At the AMSET without the carriers' screening of phonons (r2SCAN's bands fitted to HSE06's, with spin-orbit coupling) level, SbSiTe3 [#148] shows a ratio of the maximum n-type power factor along the best axis to the worst-axis power factor at the same carrier concentration (AMSET, 300 K) of 6.7, an AMSET power factor at 300 K and optimal electron doping along the most favourable axis of 6.1 μW/(cm K²), an electrical conductivity at an electron concentration of 10¹⁹ cm⁻³ and 300 K (AMSET) of 380 S/cm and a μn from AMSET at 300 K and 10¹⁹ electrons/cm³ of 237 cm²/Vs.

At the r²SCAN level, ZrNbO4F [#17] (temperature: 300, carriers: electrons, doping: 19) shows a ratio of the maximum n-type power factor along the best axis to the worst-axis power factor at the same carrier concentration (AMSET, 300 K) of 12.4, a zT_max (n-type, 300 K, assumed κ_lat) of 0.27, an electron deformation potential of 1.5 eV, a high-frequency dielectric constant used as input to AMSET of 4.3, a static permittivity entered in the AMSET transport calculation of 26.1 and an effective polar optical phonon energy of 67 meV.

According to r²SCAN, layered alpha-lithium aluminum oxide (temperature: 300, carriers: electrons, doping: 19) has a ratio of the maximum n-type power factor along the best axis to the worst-axis power factor at the same carrier concentration (AMSET, 300 K) of 1.4, a zT_max (n-type, 300 K, assumed κ_lat) of 0.13, an electron deformation potential of 10.2 eV, a high-frequency dielectric constant used as input to AMSET of 2.9 and a static permittivity entered in the AMSET transport calculation of 11.2.

At the r²SCAN level, ZrSnO4 [#65] (temperature: 300, carriers: electrons, doping: 19) shows a ratio of the maximum n-type power factor along the best axis to the worst-axis power factor at the same carrier concentration (AMSET, 300 K) of 1.3, a zT_max (n-type, 300 K, assumed κ_lat) of 0.12, an electron deformation potential of 5.0 eV, a high-frequency dielectric constant used as input to AMSET of 4.3, a static permittivity entered in the AMSET transport calculation of 18.4 and an effective polar optical phonon energy of 73 meV.

At the r²SCAN level, CuAu-ordered GaAlN2 (temperature: 300, carriers: electrons, doping: 19) shows a ratio of the maximum n-type power factor along the best axis to the worst-axis power factor at the same carrier concentration (AMSET, 300 K) of 1.3, a zT_max (n-type, 300 K, assumed κ_lat) of 0.20, an electron deformation potential of 5.9 eV, a high-frequency dielectric constant used as input to AMSET of 4.8, a static permittivity entered in the AMSET transport calculation of 8.9 and an effective polar optical phonon energy of 97 meV.

At the r²SCAN level, NdGaO3 [Pnma] (temperature: 300, carriers: electrons, doping: 19) shows a ratio of the maximum n-type power factor along the best axis to the worst-axis power factor at the same carrier concentration (AMSET, 300 K) of 1.3, a zT_max (n-type, 300 K, assumed κ_lat) of 0.10, an electron deformation potential of 10.7 eV, a high-frequency dielectric constant used as input to AMSET of 4.5, a static permittivity entered in the AMSET transport calculation of 20.2 and an effective polar optical phonon energy of 68 meV.

At the r²SCAN level, NaNdO2 [#141] (temperature: 300, carriers: electrons, doping: 19) shows a ratio of the maximum n-type power factor along the best axis to the worst-axis power factor at the same carrier concentration (AMSET, 300 K) of 1.3, a zT_max (n-type, 300 K, assumed κ_lat) of 0.08, an electron deformation potential of 3.0 eV, a high-frequency dielectric constant used as input to AMSET of 3.7, a static permittivity entered in the AMSET transport calculation of 18.7 and an effective polar optical phonon energy of 57 meV.

At the r²SCAN level, barium zincate [#152] (temperature: 300, carriers: electrons, doping: 19) shows a ratio of the maximum n-type power factor along the best axis to the worst-axis power factor at the same carrier concentration (AMSET, 300 K) of 1.1, a zT_max (n-type, 300 K, assumed κ_lat) of 0.09, an electron deformation potential of 3.1 eV and a high-frequency dielectric constant used as input to AMSET of 3.9.

According to r²SCAN, Ag2HgSiSeS3 [Cm] (temperature: 300, carriers: electrons, doping: 19) has a ratio of the maximum n-type power factor along the best axis to the worst-axis power factor at the same carrier concentration (AMSET, 300 K) of 1.8, a zT_max (n-type, 300 K, assumed κ_lat) of 0.05, an electron deformation potential of 5.4 eV, a high-frequency dielectric constant used as input to AMSET of 7.3, a static permittivity entered in the AMSET transport calculation of 13.8 and an effective polar optical phonon energy of 14 meV.